Boltzmann equation in the hybrid HSE06, with Cl's mass set to 9 predicts that Cd₂PCl (I4̄2d) (temperature: 300, mass of: Cl, mass: 9.0) has a mean frequency-normalised phonon broadening at 300 K from HSE06 Boltzmann transport with one element's atomic mass artificially changed of 22.28 %.
Boltzmann equation in the hybrid HSE06, with Pt's mass set to 106.4 predicts that CuPtO₂ (Pmna) (temperature: 300, mass of: Pt, mass: 106.4) has a mean frequency-normalised phonon broadening at 300 K from HSE06 Boltzmann transport with one element's atomic mass artificially changed of 0.52 %, a κC/(κP + κC) at T = 300 K (phonon BTE, HSE06, mass substitution on one element) of 0.20 %, a proportion of heat-carrying phonon scattering due to 4-phonon interactions at 300 K (Peierls-Boltzmann equation, HSE06 hybrid functional, one element assigned a different mass) of 9.9 % and a phonon mean free path at 50% cumulative lattice thermal conductivity at 300 K (BTE, HSE06, one element's mass changed) of 212.8 nm.